DFT results

| formula | symmetry | system | functional | remark | result |
|---|---|---|---|---|---|
| Ga4MnS8Zn | No. 81 | - | r²SCAN+rVV10 | - | bulk modulus B0 50 GPa |
| Cd3Sr4Tl | No. 139 | - | r2SCAN | - | mass per unit volume 5.61 g/cm3; formation energy ΔEcp relative to the most competing phases -2 meV atom⁻¹; cohesive energy of the solid 1.95 eV per atom; density of states at the Fermi level 0.59 per eV per atom |
| Ge2Te3 | P-31m | - | HSE06+D3 | without scattering by electrons | a-axis lattice thermal conductivity at room temperature (BTE, HSE06) 2.13 W/m-K; HSE06 phonon thermal conductivity in the b direction at room temperature from Boltzmann transport theory 2.13 W/m-K; BTE-predicted c-direction phonon thermal conductivity κph at room temperature in HSE06 1.55 W/m-K; κph at room temperature along the most thermally conductive direction, from the BTE at the HSE06 level 2.13 W/m-K; directionally averaged lattice thermal conductivity κL of the isotopically pure crystal at room temperature from the HSE06 phonon BTE 1.96 W/m-K |
| InPPd5 | No. 123 | - | G₀W₀@r²SCAN | - | hot-electron lifetime at 2 eV (G0W0) 12.1 fs; G0W0 electron inelastic mean free path at 2 eV 8.7 nm; G0W0 electron inelastic mean free path at 5 eV 2.2 nm; inelastic lifetime τ of 2 eV holes in the G0W0 approximation 14.1 fs; hole IMFP at 2 eV (G0W0) 2.73 nm |
| Ca3Ga2Hf2O12Si | No. 142 | - | HSE06 | - | total magnetic moment per atom 0.00 Bohr magnetons per atom |
| BeN4Si2Zn | No. 82 | - | r2SCAN | - | highest principal lattice thermal conductivity (LTC) at room temperature from an r2SCAN phonon BTE calculation 61.21 W/m-K |
| MgSe4Y2 spinel | - | - | r2SCAN | - | total magnetic moment per atom 0.00 Bohr magnetons per atom |
| ordered MgTe0.75S0.25 | No. 160 | - | r²SCAN+rVV10 | - | mass per unit volume 3.49 g/cm3; formation energy ΔEcp relative to the most competing phases 65 meV atom⁻¹; cohesive energy of the solid 3.36 eV per atom |
| Li3S4Sb | No. 31 | - | HSE06, on the structure from r²SCAN, of the electrons alone, at long wavelengths | - | Δn (HSE06) 0.037; refractive index from the HSE06 hybrid functional 1.999 |
| HfMn2 | P63/mmc | - | r2SCAN | - | total magnetic moment per atom 0.00 Bohr magnetons per atom |
| PrNdSb | I4/mmm | - | r2SCAN | - | width of the energy window where the principal components of Re ε differ in sign 0.00 eV; chroma 3; L* value 70.5; CIELAB a* -3; b* 0.0; lowest principal plasma energy 2.02 eV |
| Ba2TiO4 | P21/c | (110) surface | r²SCAN+rVV10 | - | surface energy 0.85 J/m² |
| MgHgTe2 | P-4m2 | (001) surface | r2SCAN | - | surface energy 0.14 J/m² |
| A15 HgTi3 | No. 223 | - | r2SCAN | - | bulk modulus B0 122 GPa |
| AsS2Te | No. 1 | - | HSE06 | - | calculated smallest valence-to-conduction band separation at the same k-point 2.47 eV |
| Ga16Pd3Y4(112) surface | No. 123 | - | PBEsol | - | surface energy 1.18 J/m² |